Computed values

## Ru in Fm-3m, in tension along [100], other stresses relaxed
RPBE results
remark: not checked against measurements; in r2SCAN an instability sets in before the peak
engineering tensile strain at peak stress: 22.5 %

## an adatom of Ni on free-standing monolayer phosphorene
r2SCAN+rVV10 with spin–orbit coupling results
remark: the same atoms are lower as another defect; such values missed their lab check
acceptor level (0/-) above E$_{v}$: 1.63 eV
acceptor level (0/-) below E$_{c}$: -0.60 eV
ε(0/-1) − E$_{vac}$: -3.56 eV

## the gas-phase ion-pair formation e⁻ + ScH(OMe)2 → ScH(OMe)⁺ + OCH3⁻ + e⁻
B2GP-PLYP-D3(BJ)//ωB97X-D3(BJ) results
remark: not checked against measurements
0 K thermochemical threshold energy: 9.73 eV

## free pair of neutral magnesium and lutetium atoms, lowest electronic state found, spin-unrestricted
scalar-relativistic r2SCAN results
difference between the numbers of majority- and minority-spin electrons at 2.4 Å: 3
difference between the numbers of majority- and minority-spin electrons at 3 Å: 1

## SiCl$_{2}$I$_{2}$⁺ → I⁺ + SiCl$_{2}$I in the gas phase
ωB97M-V//ωB97X-D3(BJ) results
remark: not checked against measurements
0 K dissociation energy: 3.84 eV

## Co in P6$_{3}$/mmc, freestanding [10-10]-oriented nanowire, 0.56 nm in diameter,, 10 atoms per repeat
DFT-PBEsol results
remark: a lower magnetic state may have been missed
largest atomic moment, m$_{max}$: 1.89 μ_B
lowest signed atom-resolved magnetic moment (positive along the largest moment): 1.71 μ_B
signed sum of atomic magnetic moments in the 10-atom cell: 17.86 μ_B

## monoclinic HfO2 in P21/c, Ir on Hf's site
DD-RSH-CAM results
remark: a further charge may be stable
lower end of the stable charge-state range: -3 e

## gaseous BF3(NHMe2), name: (dimethylamine)trifluoroboron
ωB97M-V without VV10//ωB97X-D3(BJ) results
electric dipole moment: 6.21 D

## polar orthorhombic (Pca21) ZrO2 with In on 6.25% of the cation sites and compensating vacancies on 1.56% of the O sites, stress-free, one quasi-random Zr30In2O63 cell
r2SCAN+rVV10 results
remark: not checked against measurements
mean electronic dielectric constant: 5.00

## aqueous half-reaction [CrO2Cl2(H2O)2] + 3 H⁺ + 3 e⁻ ⇌ [CrCl2(OH)(H2O)3]
r2SCAN-D4/SMD//B3LYP-D4 with no outer waters results
remark: the same calculation in ωB97M-V/SMD missed its lab check; the method's mean absolute error on like measurements is 0.26 V
standard electrode potential relative to the standard hydrogen electrode (SHE): 1.12 V

## zinc-blende SiGe in F-43m, C substituting for Si next to a Si-site vacancy, an ordered alloy, charge +1, spin 1/2, about Cs symmetry, nucleus: Si with 4 Ge at 2.39 to 2.44 Å, 5.63 Å from the atom with the most spin
DFT-HSE06 results
remark: sensitive to the k-mesh; the isotropic part lacks core polarization
smallest-magnitude principal value of the ²⁹Si hyperfine tensor: -12.5 MHz
middle principal silicon-29 HFC value by magnitude: -12.6 MHz
²⁹Si A-tensor eigenvalue of greatest magnitude: -20.5 MHz

## initially bare TiN(100) with 1.4 N per nm² removed and 3 F put in place of each, reaction N(surface) + 3 HF(g) → 3 F(surface) + NH3(g), 0.71 nm² cell
r2SCAN+rVV10 results
remark: not checked against measurements
mean differential reaction energy over the range from zero to this coverage: -3.57 eV